Computed values

crystal; space group; system; theory; remark; highest-frequency Γ mode without LO–TO splitting [cm^-1]
C3H6NSb; C2/c, #15; at 3 GPa; rVV10; without LO-TO splitting; 3120